{"compound": "Rb2GeBr3Cl2I", "space_group": "Cm", "system": "Cm order with 60% unlike pairs", "method": "PBEsol", "onset of the high-absorption region (α ≥ 10/μm) [eV]": 4.756, "reflectivity at 589 nm [%]": 11.92, "n at 589 nm": 1.980, "imaginary refractive index (589 nm)": 0.335, "n at 193 nm": 2.247, "imaginary refractive index (193 nm)": 1.048}